DFT results

Formula & Symmetry & Functional & Result \\
\hline
BiVO3F & #14 & r2SCAN+U & number of 6s electrons per bismuth atom in filled states 1.7; occupied Bi 6s band centre relative to the VBM -8.85 eV; number of 6p electrons per bismuth atom in filled states 1.2; occupied Bi 6p band centre relative to the VBM -4.60 eV; number of 3d electrons per vanadium atom in filled states 3.0; occupied V 3d band centre relative to the VBM -3.42 eV \\
K2Cr2GeSe6 & C2/m & r2SCAN+rVV10 & number of 3p electrons per potassium atom in filled states 6.0; occupied K 3p band centre relative to the VBM -14.06 eV; number of 3d electrons per chromium atom in filled states 4.7; occupied Cr 3d band centre relative to the VBM -1.91 eV; number of 4s electrons per germanium atom in filled states 1.4; occupied Ge 4s band centre relative to the VBM -8.81 eV \\
Y12Pd6In & #204 & DFT (r2SCAN) & number of 4d electrons per yttrium atom in filled states 1.9; mean energy of the filled yttrium 4d states measured from the Fermi level -1.50 eV; number of 4d electrons per palladium atom in filled states 9.3; mean energy of the filled palladium 4d states measured from the Fermi level -3.56 eV; number of 5s electrons per indium atom in filled states 1.2; mean energy of the filled indium 5s states measured from the Fermi level -5.52 eV \\
HfTi2InN & P4/mmm & DFT (r2SCAN) & number of 5d electrons per hafnium atom in filled states 3.0; mean energy of the filled hafnium 5d states measured from the Fermi level -2.65 eV; number of 3d electrons per titanium atom in filled states 2.8; mean energy of the filled titanium 3d states measured from the Fermi level -2.00 eV; number of 5s electrons per indium atom in filled states 1.1; mean energy of the filled indium 5s states measured from the Fermi level -6.91 eV \\